crystal	space group	case	functional	remark	result	experiment
dissociation of adsorbed CHCHCC into CHCCC* and H* on Al-terminated Al3Ta(110)	-	-	rev-vdW-DF2	not checked against measurements	reaction energy E_rxn, non-interacting separate adsorbates 1.33 eV	-
gaseous Si(NCO)4	-	name: tetrakis(isocyanato)silane	ωB97M-V without VV10//ωB97X-D3(BJ)	not checked against measurements	α_iso (static, electronic) 15.8 Å³	-
model SiOCH: methylated a-SiO2, 2.8 Si-CH3 nm⁻², 1.4 OH nm⁻²	-	reaction O-H* + Ta(NtBu)(NMe2)3 → O-Ta(NHtBu)(NMe2)3* (Ta(NtBu)(NMe2)3 = (tert-butylimido)tris(dimethylamido)tantalum) at a full inhibitor layer of (dimethylamino)trimethylsilane (bound by SiMe3(NMe2) + H* → SiC3H9* + C2H7N; 0.7 per nm²), 1.45 nm² supercell	r²SCAN+rVV10	one patch of a glass that a learned potential made; the slab may have a lower form	transition-state H–N distance (reacting atoms) 1.39 Å; transition-state Ta–O distance (reacting atoms) 2.46 Å; transition-state O–H distance (reacting atoms) 1.16 Å	-
aqueous conversion of [Au(C2H3N3)(H2O)3]³⁺ (square planar, singlet, ligand bound by 1 ring N, protonated at ring N) to [Au(C2H4N3)(OH)(H2O)2]³⁺ (square planar, singlet, ligand bound by 1 ring N, protonated at ring N ×2)	-	balanced by liquid water; ligand, in any protonation state: 1,2,4-triazole	ωB97M-V/SMD//B3LYP-D4 with 12 explicit outer waters and a learned potential's vibrations	not checked against measurements; unsure by about 10 kJ/mol	standard Gibbs energy change at 25 °C 31.0 kJ/mol	-
N_O in a-InGaZnO4 (cooling rate 3 K/ps)	-	O site, original bond lengths 1.99 Å (Zn), 2.03 Å (In), 2.05 Å (In)	HSE06 (relaxed in HSE06)	a learned potential made the glass; not checked against measurements, and a related check on crystals missed; one site in one model	effective two-electron correlation energy (U_eff) 0.28 eV	-
m-ZrO2(-111) hydroxylated with 4.5 bridging OH nm⁻²	-	reaction O-H* + Ru(tmm)(CO)3 → O-Ru(CO)3(tmm·H)* (Ru(tmm)(CO)3 = tricarbonyl(trimethylenemethane)ruthenium) at a full inhibitor layer of butanal (bound by butanal + H* → C4H9O*; 3.0 per nm²), less one molecule per cell,, 1.33 nm² supercell	r²SCAN+rVV10	not checked against measurements; from a constrained structure, not a true saddle; the true top may be higher	E_TS − E(separated reactants) 0.16 eV; transition-state energy relative to the adsorbed state 1.14 eV; change in transition-state energy on inhibition, inhibited minus uninhibited, most favourable site on each surface -0.06 eV	-
an isolated pair of neutral Mo and W atoms	-	lowest electronic state found, classical scattering by the repulsive part of the potential, Mo striking W at rest, by laboratory energy	scalar-relativistic r²SCAN	not checked against measurements	nuclear stopping cross-section S_n(E) at E = 152 eV 318 eV Å²; nuclear stopping cross-section S_n(E) at E = 457 eV 655 eV Å²; nuclear stopping cross-section S_n(E) at E = 1522 eV 1310 eV Å²; nuclear stopping cross-section S_n(E) at E = 4566 eV 2200 eV Å²	-
bare molybdenum(110)	-	reaction MoCl5 → MoCl4* + Cl* at a full inhibitor layer of 2,2,6,6-tetramethyl-3,5-heptanedione (enol) (bound by Hthd → C11H19O2* + ½ H2; 1.3 per nm²), supercell area 1.54 nm², p_gas = 10 Pa	transition-state theory on rev-vdW-DF2//r²SCAN+rVV10	not checked against measurements; an upper limit; with estimated vibrations	log10 of the reaction probability per impingement at T = 400 °C 0.0	-
gaseous TaOI⁻	-	doublet, anion of: iodooxotantalum	ωB97X-D3(BJ)	-	harmonic wavenumber of normal mode 1 of 3 in order of increasing frequency 87 cm^-1; harmonic wavenumber of normal mode 2 of 3 in order of increasing frequency 173 cm^-1; harmonic wavenumber of normal mode 3 of 3 in order of increasing frequency 972 cm^-1	-
silicon (Si)	Fd-3m	germanium replacing silicon at the Shockley partial of 30° character, Burgers vector 1/6⟨112⟩, line along ⟨110⟩, glide plane (111), core structure: glide set, with its core atoms paired along the line, one defect per 15.4 Å of line	r²SCAN	this method missed its lab check	E_b to the dislocation (E_b > 0 attractive), E_F − E_VBM = 0.14 eV 0.06 eV; E_b to the dislocation (E_b > 0 attractive), E_F − E_VBM = 0.73 eV 0.06 eV	-
NiAs-type CuSn	P63/mmc	-	RPBE	-	unit cell dimension a 4.240 Å; c-axis lattice parameter 5.140 Å	a = 4.198, c = 5.096 Å (NiAs type, 298 K)
2×1-reconstructed (100) face of germanium with one hydrogen atom chemisorbed on every dimer atom	-	band of the rock of CH3 bonded to N (mixed with the rock of CH3 bonded to C; the lower in wavenumber of 2 such; 4 modes per cell) at the reacting site after the step Ge-H* + Hf(NEtMe)4 → Ge-Hf(NEtMe)3* + HNEtMe, cell area 1.3 nm²	PBEsol	not checked against measurements; the product may have lower forms	I_IR per cell (E ⊥ surface) 1.1 km/mol	-
wurtzite GaN alloyed with Be and Sn at 4.17% and 4.17% of the cation sites, respectively	-	0 GPa, Ga44Be2Sn2N48 quasirandom supercell, single configuration, one polar domain	r²SCAN	not checked against measurements	piezoelectric modulus e33 0.73 C m⁻²; piezoelectric modulus e31 -0.40 C m⁻²; piezoelectric modulus e15 -0.27 C m⁻²; thin-film piezoelectric stress constant e31,f (clamped) -0.58 C m⁻²	-
zinc-blende SiC (3C, F-43m) containing 7.6×10²⁰ P atoms/cm³ in place of 1.56% of the Si atoms	-	periodically repeated neutral dopants, lattice constants fixed at the undoped r2SCAN values, no SOC	LAK on r²SCAN geometries	the same calculation in HSE06 missed its lab check	Fermi energy E_F above the valence-band maximum (VBM) 2.504 eV; optical (conductivity) effective mass of electrons 0.354 mₑ; unscreened plasma frequency 1.72 eV	-
a-Al2O3 (7.2 OH/nm²)	-	reaction O-H* + MoCl5 → O-MoCl4* + HCl at a full inhibitor layer of phenol (bound by phenol + OH* → C6H5O* + H2O; 3.6 per nm²), 1.11 nm² supercell	r²SCAN+rVV10	not checked against measurements; one patch of a glass that a learned potential made; the slab has a lower form	reaction energy to the adsorbed products, relative to the separated reactants 1.37 eV; ΔE_rxn (separated reactants → separated products) -0.13 eV	-
gas-phase reaction TeH(NEtMe) → TeH(NHMe) + C2H4	-	-	r²SCAN-D4//PBE0-D3(BJ)	not checked against measurements	ΔH_rxn at 298 K 85.8 kJ/mol	-
the gas-phase dissociative ionization e⁻ + Ru(OMe)3 → Ru(OMe)2 + OCH3⁺ (rearranged) + 2 e⁻	-	-	ωB97M-V//ωB97X-D3(BJ)	not checked against measurements	thermodynamic energy threshold E_thr at 0 K 9.93 eV	-
F atom loss from gas-phase RhF3⁻ to give RhF2⁻	-	-	ωB97M-V//ωB97X-D3(BJ)	not checked against measurements; a ground state's spin is unsure	reaction energy for dissociation at 0 K 3.61 eV	-
gaseous OH	-	name: hydroxyl radical	ωB97M-V without VV10//ωB97X-D3(BJ)	not checked against measurements	α_iso (static, electronic) 1.08 Å³	-
Ti(CH3CH(CH2)CH3)(CH3)Cl2* → Ti(CH3C(CH2)CH3)(CH3)Cl2* + H* on the Al-terminated Al3Ti(110) surface	-	-	optB88-vdW//rev-vdW-DF2	the same calculation in rev-vdW-DF2 missed its lab check; further bonds break past the saddle	activation barrier relative to the adsorbed reactant 0.91 eV	-
delta-Al3Pd2	-	-	r²SCAN	-	unit cell dimension a 4.2179 Å; c-axis lattice parameter 5.1622 Å	a = 4.22, c = 5.15 Å (Ni2Al3 type (D5_13), hexagonal, X-ray diffraction)
EtCpH/Ir(111)	-	EtCpH: 1-ethylcyclopentadiene	rev-vdW-DF2	this method missed its lab check on binding energies	harmonic ΔG_ads at 200 °C, 10 Pa -1.07 eV; harmonic ΔG_ads at 300 °C, 10 Pa -0.76 eV; harmonic ΔG_ads at 400 °C, 10 Pa -0.45 eV	-
HF attack on a GeH2(OH)-TeGeH3 cluster representing GeTe with Ge–Te bond rupture in aqueous medium	-	3 additional explicit water molecules, 1 M etchant, associative mechanism	ωB97M-V/SMD//B3LYP-D4	this method missed its lab check	Gibbs free energy of association of the separated reactants into the reactant complex at 25 °C 20.0 kJ/mol; Gibbs free energy of the first transition state (Ge-F bond formation and 2 H transfers) relative to the separated reactants at 25 °C 58.4 kJ/mol; relative Gibbs energy of the intermediate adduct (25 °C, separated reactants taken as zero) 53.3 kJ/mol; free energy of the second transition state (Ge–Te bond breaking) relative to the isolated reactants at 25 °C 63.6 kJ/mol; relative free energy of the product complex (PC) at 25 °C, with the sum of the isolated reactants set to zero 52.2 kJ/mol	-
AlCLa3	Pm-3m	relaxed using the r2SCAN functional	LAK	-	ρλ at constant λ 44.9 ×10⁻¹⁶ Ω m²	-
elementary step CH2CHCH2O* + O* → CH2CHCHO* + OH* on Ru(0001)	-	-	r²SCAN+rVV10//rev-vdW-DF2	the same calculation in rev-vdW-DF2 missed its lab check	E_TS − E_IS, with the reactants adsorbed separately as the initial state 1.73 eV	-
unimolecular decomposition of RuH2(CO)2(g) to RuH(CO)2(g) and H(g)	-	-	r²SCAN-D4//ωB97X-D3(BJ)	not checked against measurements	energy required to break the bond at T = 0 K 2.94 eV	-
gas-phase ion-pair formation e⁻ + InBr3(py) → InBr2(py)⁺ + Br⁻ + e⁻	-	py: pyridine	B2GP-PLYP-D3(BJ)//ωB97X-D3(BJ)	not checked against measurements	thermodynamic energy threshold E_thr at 0 K 6.55 eV	-
the reaction SiICH3* → SiCH3* + I* on Si-terminated TiSi(210) (axes b < c < a)	-	-	harmonic transition-state theory on optB88-vdW//rev-vdW-DF2	the same calculation in rev-vdW-DF2 missed its lab check on barriers	log10 k_fwd (s⁻¹) at 200 °C 11.0; log10 k_fwd (s⁻¹) at 300 °C 11.3; log10 k_fwd (s⁻¹) at 400 °C 11.6; log10(k_rev/s⁻¹) at 300 °C, per site at unit coverages 13.1	-
CH3C(O)CHCO* on Cu(111)	-	-	rev-vdW-DF2	-	minimum bond length from adsorbed-species oxygen to surface copper 1.96 Å; minimum bond length from adsorbed-species carbon to surface copper 2.12 Å; longest C-C bond length in the adsorbate 1.51 Å; longest C-O bond length in the adsorbate 1.29 Å	-
CH3NCH2* on Ni(111)	-	-	detailed balance with unit sticking on r²SCAN+rVV10//rev-vdW-DF2	the same calculation in rev-vdW-DF2 missed its lab check on binding energies	log10 k_des (s⁻¹) at 200 °C 2.1; log10 k_des (s⁻¹) at 300 °C 4.8; log10 k_des (s⁻¹) at 400 °C 6.6	-
gaseous Se2⁺	-	doublet, cation of: diselenium	ωB97X-D3(BJ)	-	Hirshfeld atomic charge of each Se 0.50 e; Hirshfeld spin population on each Se atom 0.50	-
Ni2Al3	P-3m1	interstitial Al	RPBE + defect scattering theory	not checked against measurements	average residual resistivity per at.% over crystal directions, dilute limit 4.45 μΩ cm per at.%	-